rev-vdW-DF2 run on SiHI2 adsorbed on Ni/Si-terminated NiSi(111) precovered with 1.3 iPr-amd per nm², 1.54 nm² cell, iPr-amd: N,N'-diisopropylacetamidinate finished: q_Bader(ads) = -0.23 e, ΔΦ (after minus before adsorption) = 0.50 eV, ω_max of the adsorbate (harmonic) = 2073 cm^-1
rev-vdW-DF2 run on Sc(MeCp) adsorbed on Sc/Si-terminated ScSi(010) (axes c < a < b) finished: q_Bader(ads) = 0.02 e, Δφ on adsorption at 1.16 nm² per adsorbate = 0.03 eV, ω_max of the adsorbate (harmonic) = 3129 cm^-1
rev-vdW-DF2 run on C2H5 adsorbed on Ir(111) with an I precoverage of 4.8 nm⁻², 1.03 nm² cell finished: q_Bader(ads) = -0.15 e, ΔΦ (after minus before adsorption) = 0.00 eV, ω_max of the adsorbate (harmonic) = 3019 cm^-1
rev-vdW-DF2 run on TiCl4(ads) on Al3Ti(110) (Al-term., 3.6 CH3CH(CH2)CH3/nm² preadsorbed), 1.4 nm² cell finished: q_Bader(ads) = -0.22 e, ΔΦ (after minus before adsorption) = 0.45 eV, ω_max of the adsorbate (harmonic) = 474 cm^-1
rev-vdW-DF2 run on atomic Cl adsorbed on Si-terminated tetragonal MoSi2(112) precovered with 9.7 CO per nm², 1.24 nm² cell (remark: the surface itself rearranges; the layer rearranges into a lower form than its reference; the layer has a lower arrangement that the search missed; may include a further rebuilding of the surface) finished: q_Bader(ads) = -0.67 e, ΔΦ (after minus before adsorption) = 0.02 eV, ω_max of the adsorbate (harmonic) = 324 cm^-1
rev-vdW-DF2 run on CH3CHOH adsorbed on Mo(110) precovered with 2.3 (Cp) per nm², 1.75 nm² cell finished: q_Bader(ads) = -0.58 e, ΔΦ (after minus before adsorption) = -0.04 eV, ω_max of the adsorbate (harmonic) = 3497 cm^-1
rev-vdW-DF2 run on Ru(CO)4 adsorbed on Ru/Si-terminated CsCl-type RuSi(110) precovered with 16.5 Ru per nm², 0.97 nm² cell (remark: the program warned about an electronic state; an adsorbed state may be short-lived; it may split as it lands) finished: q_Bader(ads) = -1.27 e, ΔΦ (after minus before adsorption) = 0.38 eV, ω_max of the adsorbate (harmonic) = 2015 cm^-1
r2SCAN+rVV10 run on HNMe2 adsorbed on β-Si3N4(0001) with 6.0 Cl and 6.0 NH per nm², coverage 0.67 per nm², intact finished: total Bader charge summed over the adsorbate atoms, net of nuclear charge = 0.01 e, vacuum level shift ΔE_vac due to adsorption = -0.21 eV
r2SCAN+rVV10 run on HfCp(NMe2)3 adsorbed on bare θ-TaN(0001), ending in Ta, coverage 1.12 per nm², intact (remark: partly dissociated, with a bond stretched by over 18%; the surface is metastable, as it has a lower form) finished: total Bader charge summed over the adsorbate atoms, net of nuclear charge = -2.16 e
rev-vdW-DF2 run on Co(acac)2 adsorbed on Si-terminated CoSi2(111) precovered with 4.7 I per nm², 1.49 nm² cell, acac: acetylacetonate finished: q_Bader(ads) = -0.02 e, ΔΦ (after minus before adsorption) = -0.16 eV, ω_max of the adsorbate (harmonic) = 3113 cm^-1
rev-vdW-DF2 run on Al(hfac)Cl adsorbed on Al/Cu-terminated η2-CuAl(001) (axes b < c < a), hfac: hexafluoroacetylacetonate finished: q_Bader(ads) = -1.30 e, Δφ on adsorption at 1.48 nm² per adsorbate = 0.72 eV, ω_max of the adsorbate (harmonic) = 3099 cm^-1
rev-vdW-DF2 run on Ru(CO)4 adsorbed on Ru(0001) with an O precoverage of 10.1 nm⁻², 1.59 nm² cell (remark: a ligand is bound by another atom than usual) finished: q_Bader(ads) = -0.41 e, ΔΦ (after minus before adsorption) = -0.19 eV, ω_max of the adsorbate (harmonic) = 2050 cm^-1
rev-vdW-DF2 run on SiHCl3 on CO-precovered (5.7 nm⁻²) Ni-terminated δ-Ni2Si(100), b<a<c, 1.05 nm² cell (remark: the layer rearranges into a higher form than its reference, and a lower one may exist; it may split as it lands) finished: q_Bader(ads) = -0.13 e, ΔΦ (after minus before adsorption) = 0.25 eV, ω_max of the adsorbate (harmonic) = 1829 cm^-1
rev-vdW-DF2 run on HfI adsorbed on Hf/N-terminated HfN(100) finished: q_Bader(ads) = -0.08 e, Δφ on adsorption at 1.03 nm² per adsorbate = 0.47 eV, ω_max of the adsorbate (harmonic) = 160 cm^-1
rev-vdW-DF2 run on RhF6 adsorbed on Rh(111) precovered with 23.8 B per nm², 1.01 nm² cell (remark: the surface itself rearranges; the layer rearranges into a lower form than its reference; an adsorbed state may be short-lived; the layer has a lower arrangement that the search missed) finished: q_Bader(ads) = -2.30 e, ΔΦ (after minus before adsorption) = 2.04 eV, ω_max of the adsorbate (harmonic) = 671 cm^-1
rev-vdW-DF2 run on SiCl4 on Co/Si-terminated CoSi(100) with 13.7 preadsorbed Si atoms per nm², 1.17 nm² cell finished: q_Bader(ads) = -0.05 e, ΔΦ (after minus before adsorption) = -0.07 eV, ω_max of the adsorbate (harmonic) = 590 cm^-1
r2SCAN+rVV10 run on GaEt3 adsorbed on bare Al(111), coverage 0.91 per nm², intact (remark: at best metastable, as a reacted form is lower in r2SCAN+rVV10; some Bader basins are ill defined) finished: total Bader charge summed over the adsorbate atoms, net of nuclear charge = -0.37 e
rev-vdW-DF2 run on H adsorbed as a single atom on CoAl(110) with Al/Co termination and 6.6 Al(CH3) units per nm² preadsorbed, 0.91 nm² cell finished: q_Bader(ads) = -0.38 e, ΔΦ (after minus before adsorption) = -0.06 eV, ω_max of the adsorbate (harmonic) = 1110 cm^-1
rev-vdW-DF2 run on C6H6 on Si-terminated tetragonal WSi2(112) with 14.5 preadsorbed Si atoms/nm², 1.24 nm² cell (remark: the layer rearranges into a lower form than its reference; an adsorbed state may be short-lived; the search may have missed a lower arrangement of the layer) finished: q_Bader(ads) = -1.09 e, ΔΦ (after minus before adsorption) = -0.37 eV, ω_max of the adsorbate (harmonic) = 3098 cm^-1
rev-vdW-DF2 run on atomic I adsorbed on Si-terminated C54-TiSi2(111) precovered with 4.4 CH3CH(CH3)O per nm², 1.36 nm² cell (remark: the surface itself rearranges; the layer rearranges into a higher form than its reference, and a lower one may exist; the layer has a lower arrangement that the search missed; the search may have missed a lower arrangement of the layer) finished: q_Bader(ads) = -0.43 e, ΔΦ (after minus before adsorption) = 0.16 eV, ω_max of the adsorbate (harmonic) = 95 cm^-1
rev-vdW-DF2 run on SiH3(ads) on Mo3Si(110) (Si-term., 3.7 PF3/nm² preadsorbed), 1.35 nm² cell finished: q_Bader(ads) = -0.09 e, ΔΦ (after minus before adsorption) = -0.05 eV, ω_max of the adsorbate (harmonic) = 2079 cm^-1
rev-vdW-DF2 run on Al(CH3CH(CH2)CH3)(EtCp) adsorbed on Al-terminated NiAl(100) (remark: an adsorbate's ring lies on the surface, and has nearly left its metal; some starts fell apart, so it may be short-lived) finished: q_Bader(ads) = -2.34 e, Δφ on adsorption at 1.49 nm² per adsorbate = -0.01 eV, ω_max of the adsorbate (harmonic) = 2999 cm^-1
rev-vdW-DF2 run on IrF6 adsorbed on the CH3CH(CH2)CH3-precovered (2.9 nm⁻²), Al/Ir-terminated IrAl(110) surface, 1.02 nm² cell finished: q_Bader(ads) = -2.35 e, ΔΦ (after minus before adsorption) = 1.14 eV, ω_max of the adsorbate (harmonic) = 600 cm^-1
r2SCAN+rVV10 run on SiH3(NiPr2) adsorbed on germanium (100)-(2×1) with one OH and one H on every dimer, the OH groups lined up on the same side of the row, coverage 0.78 per nm², intact (remark: at best metastable, as a reacted form is lower in r2SCAN+rVV10) finished: total Bader charge summed over the adsorbate atoms, net of nuclear charge = 0.04 e, vacuum level shift ΔE_vac due to adsorption = -0.27 eV
r2SCAN+rVV10 run on MeOH adsorbed on AlN(10-10), with one F on each top Al and one H on each top N, coverage 1.08 per nm², intact finished: total Bader charge summed over the adsorbate atoms, net of nuclear charge = 0.03 e, vacuum level shift ΔE_vac due to adsorption = -0.71 eV
r2SCAN+rVV10 run on SiH2(NEt2)2 adsorbed on hydroxylated bixbyite In2O3(111), with 3.4 bridging OH per nm², coverage 0.56 per nm², intact (remark: at best metastable, as a reacted form is lower in r2SCAN+rVV10; a bond of the surface opens) finished: total Bader charge summed over the adsorbate atoms, net of nuclear charge = 0.27 e, vacuum level shift ΔE_vac due to adsorption = -0.10 eV
rev-vdW-DF2 run on C2H5 adsorbed on Al-terminated Ni2Al3(10-11) finished: q_Bader(ads) = -0.75 e, Δφ on adsorption at 1.21 nm² per adsorbate = 0.01 eV, ω_max of the adsorbate (harmonic) = 2960 cm^-1
r2SCAN+rVV10 run on SiH3(NMe2) adsorbed on zinc-blende ZnS(110), with one H2S for each top Zn, a third of them split into SH and H, coverage 0.82 per nm², intact (remark: the surface is metastable, as it has a lower form; at best metastable, as a reacted form is lower in r2SCAN+rVV10) finished: total Bader charge summed over the adsorbate atoms, net of nuclear charge = 0.12 e, vacuum level shift ΔE_vac due to adsorption = -0.68 eV
r2SCAN+rVV10 run on H2O2 adsorbed on the clean GaAs(110) surface, coverage 0.74 per nm², intact (remark: at best metastable, as a reacted form is lower in r2SCAN+rVV10) finished: total Bader charge summed over the adsorbate atoms, net of nuclear charge = -0.07 e, vacuum level shift ΔE_vac due to adsorption = 0.10 eV
r2SCAN+rVV10 run on O3 adsorbed on the clean TaC(100) surface, coverage 0.78 per nm², intact (remark: at best metastable, as a reacted form is lower in r2SCAN+rVV10) finished: total Bader charge summed over the adsorbate atoms, net of nuclear charge = -1.24 e, change in surface work function due to the adsorbate = 0.69 eV
rev-vdW-DF2 run on Al(CH3)2Cl adsorbed on Al-terminated Al3Ta(110) precovered with 17.9 Ta per nm², 1.4 nm² cell (remark: a bond is so stretched that an adsorbate may be little more than its pieces; an adsorbed state may be short-lived; it may split as it lands) finished: q_Bader(ads) = -0.75 e, ΔΦ (after minus before adsorption) = -0.27 eV, ω_max of the adsorbate (harmonic) = 2981 cm^-1
rev-vdW-DF2 run on CH2CHCHC(ads) on HfSi(210) (Si-term., b < c < a) finished: q_Bader(ads) = -1.80 e, Δφ on adsorption at 1.07 nm² per adsorbate = -0.04 eV, ω_max of the adsorbate (harmonic) = 3083 cm^-1